First-principles data

Q: What does r²SCAN give for Pb4Cd2SeS3Te2 (Cm)?
A: The formation energy is -0.59 eV/atom.

Q: What does r²SCAN give for Al2AgNaS2Te2 (C2, No. 5)?
A: The formation energy is -0.88 eV/atom.

Q: What does r²SCAN give for V2LaBaO5 (P4/mmm, No. 123)?
A: The formation energy is -2.94 eV/atom.

Q: What does WC give for PdBaSi3 (I4mm, No. 107)?
A: The formation energy is -0.56 eV/atom.

Task: estimate the LDA result for Zr2InSn (P4/mmm).
Answer: formation energy -0.44 eV/atom

Q: What does MACE-MPA-0 (machine-learned potential) give for CuRhTi4 (Cmmm, No. 65)?
A: The formation energy is -0.37 eV/atom.

Task: estimate the PBEsol result for AgBTe2 (I-42d, No. 122).
Answer: formation energy 0.19 eV/atom

Task: estimate the SCAN result for Rh2B3 (P63/mmc, No. 194).
Answer: formation energy -0.17 eV/atom

Task: estimate the HSE06 result for InZr2Mg (Fm-3m, No. 225) (remark: doubtful: it includes the strain energy of another functional's geometry).
Answer: formation energy -0.15 eV/atom

Task: estimate the PBEsol result for AlZnAsS (R3m, No. 160).
Answer: formation energy -0.63 eV/atom

Q: What does PBEsol give for ErCsTe2 (R-3m, No. 166) (remark: not the ground state)?
A: The formation energy is -1.33 eV/atom.

Q: What does PBEsol give for SnCa2GeAs4 (I-4, No. 82)?
A: The formation energy is -0.46 eV/atom.

Task: estimate the r²SCAN result for KTlGe (P-6m2).
Answer: formation energy -0.08 eV/atom

Q: What does HSE06 give for CsK2TlCl4 (P2/m)?
A: The formation energy is -1.80 eV/atom.

Q: What does MS2 give for Ga2ScSr (Amm2, No. 38) (remark: doubtful: it includes the strain energy of another functional's geometry)?
A: The formation energy is -0.39 eV/atom.

Q: What does PBEsol give for Sn3MgPb2Se6 (C2/m, No. 12)?
A: The formation energy is -0.58 eV/atom.